bare a-InGaZnO4 surface, surface Ga atom (bonded to 4 O, and to N of the adsorbate; 1.7 Å below the adsorbate-free surface's top heavy atom) beside intact adsorbed HfCp(NMe2)3, adsorbed at an areal density of 0.86/nm² by r2SCAN+rVV10 (remark: one small patch, and a learned potential made the glass) -> d_min(Ga–O) 1.85 Å, max. Ga-O bond distance 2.12 Å, distance from surface Ga to the bonded N atom of the adsorbate 1.99 Å